DFT results

amorphous indium gallium zinc oxide with an atomic ratio of In:Ga:Zn = 2:2:1, Zn atom (bonded to 5 O; 2.30 Å from the defect) at interstitial H (charge -1; as a hydroxyl; nearest metals Zn at 2.3 Å, Zn at 2.4 Å, Ga at 2.7 Å, Zn at 2.7 Å and Ga at 2.7 Å) by r2SCAN (remark: such values missed their lab check; a learned potential made the glass; the structure isn't a minimum in HSE06; metals trap two of the electrons, and in HSE06 such forms are almost never as stable as charge +1) -> C_Q(⁶⁷Zn) -33.3 MHz, EFG tensor asymmetry 0.84
amorphous indium gallium zinc oxide with an atomic ratio of In:Ga:Zn = 2:1:3, Zn atom (bonded to 4 O; to 5 O without the defect; 3.77 Å from the defect) at interstitial H (charge +1; as a hydroxyl; nearest metals Zn at 2.3 Å, In at 2.3 Å, Zn at 2.4 Å, Ga at 2.7 Å and Zn at 3.0 Å) by HSE06 on r²SCAN geometries (remark: such values missed their lab check; a learned potential made the glass) -> C_Q(⁶⁷Zn) -23.5 MHz
low-density amorphous InGaZnO4 (5.53 g/cm³), Zn atom (bonded to 4 O at 1.96 to 2.10 Å), defect-free, quenched sample 2 by r²SCAN with semicore states (remark: such values missed their lab check; a learned potential made the glass) -> C_Q(⁶⁷Zn) -21.6 MHz
amorphous In-Ga-Zn oxide (In:Ga:Zn = 2:1:2), Zn atom (bonded to 5 O; 3.01 Å from the defect) at an O vacancy (charge 0; the missing O was bonded to 2 Ga and 1 Zn; nearest metals Ga at 1.4 Å, Ga at 1.7 Å, Zn at 2.0 Å, Zn at 3.0 Å and In at 3.2 Å) by HSE06 on r²SCAN geometries (remark: such values missed their lab check; a learned potential made the glass) -> C_Q(⁶⁷Zn) -11.6 MHz
amorphous indium gallium zinc oxide with an atomic ratio of In:Ga:Zn = 1:3:2, Zn atom (bonded to 3 O; to 4 O without the defect; 1.45 Å from the defect) at an O vacancy (charge 0; the missing O was bonded to 1 In, 1 Ga and 2 Zn; nearest metals Ga at 1.4 Å, Zn at 1.4 Å, In at 2.5 Å, Zn at 2.7 Å and Zn at 3.4 Å) by HSE06 on r²SCAN geometries (remark: such values missed their lab check; a learned potential made the glass) -> C_Q(⁶⁷Zn) 12.7 MHz
amorphous indium gallium zinc oxide with an atomic ratio of In:Ga:Zn = 4:2:3, Zn atom (bonded to 4 O; 3.25 Å from the defect) at an O vacancy holding one H (charge -1; as H on metal; the missing O was bonded to 3 In and 1 Zn; nearest metals In at 2.2 Å, In at 2.2 Å, Zn at 2.3 Å, In at 2.3 Å and Ga at 3.2 Å) by r2SCAN (remark: such values missed their lab check; a learned potential made the glass; it may ionize in a larger cell; metals trap two of the electrons, and in HSE06 such forms are almost never as stable as charge +1) -> C_Q(⁶⁷Zn) 26.9 MHz, EFG tensor asymmetry 0.54
amorphous ternary oxide containing gallium and zinc in a mole ratio of 1 to 2, Zn atom (bonded to 4 O; 3.54 Å from the defect) at an O vacancy (charge +2; the missing O was bonded to 2 Ga and 2 Zn; nearest metals Ga at 2.1 Å, Zn at 2.4 Å, Zn at 2.8 Å, Ga at 3.0 Å and Zn at 3.4 Å) by HSE06 on r²SCAN geometries (remark: such values missed their lab check; a learned potential made the glass; includes a lasting rearrangement of the glass) -> C_Q(⁶⁷Zn) 28.6 MHz
amorphous In-Ga-Zn oxide (In:Ga:Zn = 1:3:6), Zn atom (bonded to 3 O; 2.47 Å from the defect) at interstitial H (charge +1; as a hydroxyl; nearest metals Zn at 2.4 Å, Zn at 2.5 Å, Zn at 2.5 Å, Zn at 2.6 Å and Ga at 2.8 Å) by LAK on r²SCAN geometries (remark: such values missed their lab check; a learned potential made the glass) -> C_Q(⁶⁷Zn) 52.4 MHz
amorphous indium gallium zinc oxide with an atomic ratio of In:Ga:Zn = 1:1:4, Zn atom (bonded to 4 O; 3.32 Å from the defect) at an O vacancy holding two H (charge +2; as one H on metal and a hydroxyl; the missing O was bonded to 4 Zn; nearest metals Zn at 2.0 Å, Zn at 2.3 Å, Zn at 2.3 Å, Zn at 2.3 Å and Zn at 3.5 Å) by r2SCAN (remark: such values missed their lab check; a learned potential made the glass) -> C_Q(⁶⁷Zn) 33.9 MHz, EFG tensor asymmetry 0.04
amorphous ternary oxide containing gallium and zinc in a mole ratio of 2 to 1, Zn atom (bonded to 3 O; to 4 O without the defect; 2.25 Å from the defect) at an O vacancy (charge 0; the missing O was bonded to 2 Ga and 1 Zn; nearest metals Ga at 1.5 Å, Ga at 1.7 Å, Zn at 2.2 Å, Ga at 3.2 Å and Ga at 3.3 Å) by r2SCAN (remark: such values missed their lab check; a learned potential made the glass) -> C_Q(⁶⁷Zn) 45.4 MHz, EFG tensor asymmetry 0.07
amorphous ternary oxide containing gallium and zinc in a mole ratio of 1 to 5, Zn atom (bonded to 4 O; 2.11 Å from the defect) at an O vacancy (charge +2; the missing O was bonded to 4 Zn; nearest metals Zn at 2.1 Å, Zn at 2.3 Å, Zn at 2.3 Å, Zn at 2.4 Å and Zn at 2.9 Å) by r2SCAN (remark: such values missed their lab check; a learned potential made the glass) -> C_Q(⁶⁷Zn) 41.6 MHz, EFG tensor asymmetry 0.73
amorphous ternary oxide containing indium and zinc in a mole ratio of 1 to 1, Zn atom (bonded to 4 O; 2.46 Å from the defect) at an O vacancy holding two H (charge +2; as one H on metal and a hydroxyl; the missing O was bonded to 2 In and 1 Zn; nearest metals Zn at 1.9 Å, In at 2.0 Å, In at 2.3 Å, In at 3.2 Å and In at 3.4 Å) by r2SCAN (remark: such values missed their lab check; a learned potential made the glass) -> C_Q(⁶⁷Zn) -17.1 MHz, EFG tensor asymmetry 0.85
amorphous ternary oxide containing indium and zinc in a mole ratio of 1 to 3, Zn atom (with a share of the trapped electrons; neighbours O at 1.94, 2.06 and 2.33 Å; nearest metal Zn at 2.44 Å; 2.71 Å from the defect) at interstitial H (charge -1; as a hydroxyl; nearest metals Zn at 2.2 Å, Zn at 2.4 Å, Zn at 2.4 Å, In at 2.6 Å and Zn at 2.7 Å) by LAK on r²SCAN geometries (remark: such values missed their lab check; a learned potential made the glass; it may ionize in a larger cell; metals trap two of the electrons, and in HSE06 such forms are almost never as stable as charge +1; includes a lasting rearrangement of the glass) -> C_Q(⁶⁷Zn) -25.5 MHz, EFG tensor asymmetry 0.82
amorphous indium gallium zinc oxide with an atomic ratio of In:Ga:Zn = 1:1:2, Zn atom (bonded to 4 O; to 5 O without the defect; 3.38 Å from the defect) at interstitial H (charge -1; as H on metal; nearest metals Zn at 1.7 Å, In at 1.9 Å, Ga at 2.9 Å, Zn at 3.4 Å and Zn at 3.5 Å) by HSE06 on r²SCAN geometries (remark: such values missed their lab check; a learned potential made the glass; usually not the lowest form at this charge) -> C_Q(⁶⁷Zn) -22.9 MHz
amorphous ternary oxide containing gallium and zinc in a mole ratio of 1 to 1, Zn atom (bonded to 4 O; 2.94 Å from the defect) at interstitial H (charge +1; as a hydroxyl; nearest metals Ga at 2.3 Å, Zn at 2.3 Å, Ga at 2.4 Å, Ga at 2.6 Å and Zn at 2.8 Å) by LAK on r²SCAN geometries (remark: such values missed their lab check; a learned potential made the glass) -> C_Q(⁶⁷Zn) 27.6 MHz
amorphous indium gallium zinc oxide with an atomic ratio of In:Ga:Zn = 3:1:1, Zn atom (bonded to 4 O at 1.92 to 2.00 Å), defect-free, quenched sample 2 by HSE06 on r²SCAN geometries (remark: such values missed their lab check; a learned potential made the glass) -> C_Q(⁶⁷Zn) -16.1 MHz